First-principles data

- bond-switching model of amorphous SiO₂ at normal density, one CO2 molecule, static geometry at the minimum-energy site of one simulation cell, centre 3.04 Å from the closest atom of the guest-free glass, closest contact C···O = 3.04 Å: r²SCAN+rVV10 (remark: the glass is a bond-switching model) harmonic wavenumber of the guest with the glass held still (highest mode) 2400 cm-1, harmonic wavenumber of the guest with the glass held still (2nd highest mode) 1350 cm-1, harmonic wavenumber of the guest with the glass held still (3rd highest mode) 640 cm-1, harmonic wavenumber of the guest with the glass held still (4th highest mode) 640 cm-1, harmonic wavenumber of the guest with the glass held still (5th highest mode) 120 cm-1, harmonic wavenumber of the guest with the glass held still (6th highest mode) 90 cm-1
- ordered Hf₀.₅Zr₀.₅O₂ in Pc, #7, Cu hopping between interstitial positions, an ordered alloy, path: the lowest for long-range travel along one line, charge +2: DFT (PBEsol) (remark: a rival form or path lies close; not checked against measurements) migration volume (positive if pressure raises the barrier) 2.0 Å³
- amorphous indium-zinc oxide (1:3 In:Zn), Zn atom (neighbours O at 1.91 and 1.94 Å; H at 1.67 and 1.70 Å; nearest metal Zn at 2.79 Å; 1.67 Å from the defect) at an O vacancy holding two H (charge +1; as two H on metals; the missing O was bonded to 4 Zn; nearest metals Zn at 1.7 Å, Zn at 2.0 Å, Zn at 2.5 Å, Zn at 3.2 Å and Zn at 3.5 Å): HSE06 on r²SCAN geometries (remark: a learned potential made the glass; the structure isn't a minimum in HSE06; the isotropic part lacks core polarization; this form is never the stable one in HSE06) isotropic ⁶⁷Zn hyperfine coupling -7.3 MHz, principal ⁶⁷Zn hyperfine value (smallest in size) 13.2 MHz, principal ⁶⁷Zn hyperfine value (middle in size) -16.5 MHz, principal ⁶⁷Zn hyperfine value (largest in size) -18.6 MHz
- alpha-Ga₂O₃, Al(Ga): r²SCAN with HSE06 band edges + a polaron self-interaction correction zero phonon line (electron capture at charge +1) 3.89 eV, relaxation energy (electron capture at charge +1) 1.35 eV, mean phonon energy (electron capture at charge +1) 56 meV, lower bound on the Huang Rhys factor (electron capture at charge +1) 24.1, classical barrier to nonradiative capture (electron capture at charge +1) 1.20 eV, emission width at 300 K (electron capture at charge +1) 0.72 eV
- clean GaAs(001)(2×4)-β2, reaction In(CH3)3(g) → In(CH3)2* + CH3* (dissociative adsorption) at the two atoms of one dimer (bare As and bare As), top-layer dimer, 2.55 nm² cell: r²SCAN+rVV10 In-As distance at the transition state (a bond that the reaction forms) 4.34 Å, C-As distance at the transition state (a bond that the reaction forms) 2.35 Å, In-C distance at the transition state (a bond that the reaction breaks) 2.59 Å, lower bound on the transition state's imaginary frequency 179 cm-1
- [Ni(C₆H₁₂NO₄)(H₂O)₂]+ (solvent: water), octahedral, triplet, ligand bound by 2 alcohol OH, 1 amine N and 1 carboxyl O, protonated at coordinated alcohol O ×2; ligand, in any protonation state: bicinate: B3LYP-D4/C-PCM with no outer waters bond length from Ni to the ligand's carboxyl O 2.013 Å, bond length from Ni to the ligand's amine N 2.092 Å, bond length from Ni to the ligand's alcohol OH 2.118 Å, shortest bond length from Ni to water 2.087 Å, longest bond length from Ni to water 2.118 Å
- diamond cubic Si in Fd-3m, interstitial Fe next to interstitial H, net spin 2 μB at charge +1 and 3 μB at charge 0, in a metastable form at charge +1: DD-r²SCAN (remark: such values missed their lab check) emission width at 0 K (electron capture at charge +1) 0.10 eV
- structurally distorted (100)-oriented cubic TaN with a bare surface, C atom (bonded to 2 H, C and S) of intact adsorbed EtSH, surface coverage 0.65 nm⁻²: RPBE ΔSCF on r²SCAN+rVV10 geometries (remark: not checked against measurements; the thin slab distorts; the surface is metastable, as it has a lower form; the slab is probably too thin, so it may be 0.4 eV off) core-level C 1s binding-energy shift (relative to C bonded to 2 H, C and S in gaseous EtSH, after adding the adsorbate-free surface's work function) -2.10 eV
- short-circuited Mo(110)/Hf₀.₅Zr₀.₅O₂(001)/Mo(110) capacitor with a polar Pca2_1 film, 8 cation planes thick, ordered alloy, bcc Mo strained to fit the film, abrupt single-domain model, polarization counted from cubic fluorite, polarized from bottom to top, with one O vacancy between cation planes 2 and 3 from the bottom, on a site that is threefold in the bulk, one per 79 Å², neutral cell, planes counted from the interface that the polarization points away from: r²SCAN+rVV10 (remark: not checked against measurements) defect-induced band shift relative to the Fermi level in cation plane 1 -0.20 eV, defect-induced band shift relative to the Fermi level in cation plane 2 -0.54 eV, defect-induced band shift relative to the Fermi level in cation plane 3 -0.52 eV, defect-induced band shift relative to the Fermi level in cation plane 4 -0.40 eV, defect-induced band shift relative to the Fermi level in cation plane 5 -0.28 eV, defect-induced band shift relative to the Fermi level in cation plane 6 -0.20 eV
- bare α-Al2O3(0001), reaction AlCl3* + NH3(g) → AlCl3(NH3)* at a top Al atom (originally bonded to 3 O), 1.37 nm² cell: rev-vdW-DF2//r²SCAN+rVV10 (remark: not checked against measurements; a state may be metastable) reaction energy of the ligand's uptake 1.03 eV
- near-interface trivalent silicon (two N back bonds, one O back bond), Si₂N₂O on Si(001), 3.4 Å into the amorphous Si2N2O from interface 2, total charge 0, reaction: Si-F + H2O → Si-OH + HF: RPBE (remark: one path at one site in one model; no saddle lies above both ends; not checked against measurements) forward barrier 1.53 eV
- glassy InGaZnO₄, O atom (bonded to 1 In and 3 Zn; 3.53 Å from the defect) at an O vacancy holding one H (charge -1; as H on metal; the missing O was bonded to 3 In and 1 Zn; nearest metals Zn at 1.6 Å, In at 2.0 Å, In at 2.3 Å, In at 2.5 Å and Ga at 3.6 Å): HSE06 on r²SCAN geometries (remark: such values missed their lab check; a learned potential made the glass; metals trap two of the electrons, and in HSE06 such forms are almost never as stable as charge +1) quadrupole coupling C_Q of ¹⁷O 3.30 MHz